r2SCAN+U predicts that orthorhombic CeU₃O₈ (cerium uranium oxide) in Cmmm, No. 65 has a nearest-neighbour U–O distance of 2.28 Å and a nearest-neighbour Ce–O distance of 2.44 Å.

r2SCAN+rVV10 gives orthorhombic Sr₂BiGeSe₅ in Cmc2₁, No. 36 a nearest-neighbour Ge–Se distance of 2.39 Å, a nearest-neighbour Bi–Se distance of 2.73 Å and a nearest-neighbour Sr–Se distance of 3.16 Å.

DFT (r2SCAN) gives monoclinic Sc-Hf compound ScHf₅ in Cm, No. 8 a Hf–Hf nearest-neighbor distance of 3.11 Å and a nearest-neighbour Sc–Hf distance of 3.11 Å.

DFT (r2SCAN) gives tetragonal YMg₂SnN (yttrium magnesium tin nitride) in P4/mmm, No. 123 a nearest-neighbour Mg–N distance of 2.21 Å, a nearest-neighbour Y–N distance of 2.37 Å and a nearest-neighbour Y–Sn distance of 3.12 Å.